First-principles data

We ran r2SCAN+rVV10 on Y3HfSb5 (#193) and found that its mean atoms-in-molecules (AIM) charge on Y is 1.67 e, its mean atoms-in-molecules (AIM) charge on Hf is 1.31 e and its mean atoms-in-molecules (AIM) charge on Sb is -1.26 e.
We ran r2SCAN on La5Ni2Sn (#140) and found that its mean atoms-in-molecules (AIM) charge on La is 0.99 e, its mean atoms-in-molecules (AIM) charge on Ni is -1.52 e and its mean atoms-in-molecules (AIM) charge on Sn is -1.92 e.
When La2Ga2Si (#63) is calculated with r2SCAN, the mean atoms-in-molecules (AIM) charge on La is 1.34 e, the mean atoms-in-molecules (AIM) charge on Ga is -0.68 e and the mean atoms-in-molecules (AIM) charge on Si is -1.32 e.
When LuNiGe2 (Cmcm) is calculated with r2SCAN, the mean atoms-in-molecules (AIM) charge on Lu is 1.69 e, the mean atoms-in-molecules (AIM) charge on Ni is -0.64 e and the mean atoms-in-molecules (AIM) charge on Ge is -0.53 e.
When Y2(SO4)3 (yttrium sulphate) (#60) is calculated with r2SCAN, the mean atoms-in-molecules (AIM) charge on Y is 2.41 e, the mean atoms-in-molecules (AIM) charge on S is 4.16 e and the mean atoms-in-molecules (AIM) charge on O is -1.44 e.
We ran r2SCAN on Sc5Fe2Ag (#140) and found that its mean atoms-in-molecules (AIM) charge on Sc is 1.29 e, its mean atoms-in-molecules (AIM) charge on Fe is -2.11 e and its mean atoms-in-molecules (AIM) charge on Ag is -2.22 e.
We ran r2SCAN on Sr2Pd5As4 (#69) and found that its mean atoms-in-molecules (AIM) charge on Sr is 1.47 e, its mean atoms-in-molecules (AIM) charge on Pd is -0.33 e and its mean atoms-in-molecules (AIM) charge on As is -0.32 e.
When La6Ag3Al (#11) is calculated with r2SCAN, the mean atoms-in-molecules (AIM) charge on La is 0.98 e, the mean atoms-in-molecules (AIM) charge on Ag is -1.43 e and the mean atoms-in-molecules (AIM) charge on Al is -1.63 e.
We ran r2SCAN on YMg2Co9 (#166) and found that its mean atoms-in-molecules (AIM) charge on Y is 1.66 e, its mean atoms-in-molecules (AIM) charge on Mg is 1.57 e and its mean atoms-in-molecules (AIM) charge on Co is -0.53 e.
When Sc4MgC2Te (P-6m2) is calculated with r2SCAN, the mean atoms-in-molecules (AIM) charge on Sc is 1.59 e, the mean atoms-in-molecules (AIM) charge on Mg is -0.69 e, the mean atoms-in-molecules (AIM) charge on C is -2.29 e and the mean atoms-in-molecules (AIM) charge on Te is -1.09 e.
We ran r2SCAN on LaAu2 (#191) and found that its mean atoms-in-molecules (AIM) charge on La is 1.67 e and its mean atoms-in-molecules (AIM) charge on Au is -0.84 e.
When Sr2LaPt (#38) is calculated with r2SCAN, the mean atoms-in-molecules (AIM) charge on Sr is 0.76 e, the mean atoms-in-molecules (AIM) charge on La is 0.62 e and the mean atoms-in-molecules (AIM) charge on Pt is -2.14 e.
We ran r2SCAN on Ag8Au2Sn (#12) and found that its mean atoms-in-molecules (AIM) charge on Ag is 0.04 e, its mean atoms-in-molecules (AIM) charge on Au is -0.32 e and its mean atoms-in-molecules (AIM) charge on Sn is 0.31 e.
We ran r2SCAN on Sc6Ni5Ga (#65) and found that its mean atoms-in-molecules (AIM) charge on Sc is 1.48 e, its mean atoms-in-molecules (AIM) charge on Ni is -1.51 e and its mean atoms-in-molecules (AIM) charge on Ga is -1.33 e.
When Sr2NiRhIn4 (#38) is calculated with r2SCAN, the mean atoms-in-molecules (AIM) charge on Sr is 1.33 e, the mean atoms-in-molecules (AIM) charge on Ni is -0.76 e, the mean atoms-in-molecules (AIM) charge on Rh is -1.16 e and the mean atoms-in-molecules (AIM) charge on In is -0.19 e.
When Ca2Pt (#189) is calculated with r2SCAN, the mean atoms-in-molecules (AIM) charge on Ca is 1.27 e and the mean atoms-in-molecules (AIM) charge on Pt is -2.53 e.
When NiAuSn6 (#148) is calculated with r2SCAN, the mean atoms-in-molecules (AIM) charge on Ni is -0.59 e, the mean atoms-in-molecules (AIM) charge on Au is -0.83 e and the mean atoms-in-molecules (AIM) charge on Sn is 0.24 e.
We ran r2SCAN+U on RaSr3Co4O12 (P1) and found that its mean atoms-in-molecules (AIM) charge on Ra is 1.67 e, its mean atoms-in-molecules (AIM) charge on Sr is 1.68 e, its mean atoms-in-molecules (AIM) charge on Co is 1.61 e and its mean atoms-in-molecules (AIM) charge on O is -1.09 e.
When C8H12N2S4 (#14) is calculated with r2SCAN+rVV10, the mean atoms-in-molecules (AIM) charge on C is 0.16 e, the mean atoms-in-molecules (AIM) charge on H is 0.07 e, the mean atoms-in-molecules (AIM) charge on N is -1.24 e and the mean atoms-in-molecules (AIM) charge on S is 0.09 e.
When Sc4CoRh (C2/c) is calculated with r2SCAN, the mean atoms-in-molecules (AIM) charge on Sc is 1.31 e, the mean atoms-in-molecules (AIM) charge on Co is -2.29 e and the mean atoms-in-molecules (AIM) charge on Rh is -2.96 e.
When Cd6FeO8 (#139) is calculated with r2SCAN+U, the mean atoms-in-molecules (AIM) charge on Cd is 1.28 e, the mean atoms-in-molecules (AIM) charge on Fe is 1.94 e and the mean atoms-in-molecules (AIM) charge on O is -1.20 e.
We ran r2SCAN on Mo2Ir2PtB5 (Imm2) and found that its mean atoms-in-molecules (AIM) charge on Mo is 1.10 e, its mean atoms-in-molecules (AIM) charge on Ir is -0.43 e, its mean atoms-in-molecules (AIM) charge on Pt is -0.64 e and its mean atoms-in-molecules (AIM) charge on B is -0.14 e.
We ran r2SCAN on Zr4Co2In5 (#10) and found that its mean atoms-in-molecules (AIM) charge on Zr is 1.31 e, its mean atoms-in-molecules (AIM) charge on Co is -1.29 e and its mean atoms-in-molecules (AIM) charge on In is -0.53 e.
When SrBiO2F (#11) is calculated with r2SCAN, the mean atoms-in-molecules (AIM) charge on Sr is 1.67 e, the mean atoms-in-molecules (AIM) charge on Bi is 1.80 e, the mean atoms-in-molecules (AIM) charge on O is -1.30 e and the mean atoms-in-molecules (AIM) charge on F is -0.88 e.